Crystal & Space group & Theory & Elastic shear modulus [GPa] & Modulus of elasticity in tension [GPa] \\
\hline
Ni$_2$BO$_4$ & Pnma & r²SCAN+U & 103 & 261 \\
sarcopside-type Ni$_3$(PO$_4$)$_2$ & - & r²SCAN+U & 63 & 160 \\
Ba$_2$HfNb$_4$O$_9$ & P4/mmm & r2SCAN & 116 & 290 \\
CuFeF$_6$ & R32 & r²SCAN+U & 42 & 90 \\
PdTe$_5$ & P2/m & r²SCAN+rVV10 & 21 & 53 \\
V$_3$(PO$_4$)$_2$ & Cmce & r²SCAN+U & 87 & 218 \\
Co9Si4B2 & I-42m & r2SCAN & 121 & 311 \\
HgCoS$_2$ & R3m & r2SCAN & 22 & 58 \\